First-principles data

According to DD-PBE0, nitrogen substituting for oxygen in amorphous InGaZnO4 (oxygen site, original nearest neighbors: Ga 1.84 Å, Zn 1.96 Å, In 2.19 Å) (remark: a learned potential made the glass; not checked against measurements, and a related check on crystals missed; a single hole may be bound too weakly; one site in one model; includes a lasting rearrangement of the glass) has a trap depth Ec − Et (+1/0) of 1.68 eV, a trap depth Ec − Et (0/-1) of 0.80 eV, a trap level Et − Ev (+1/0) of 1.85 eV and a trap level Et − Ev (0/-1) of 2.73 eV.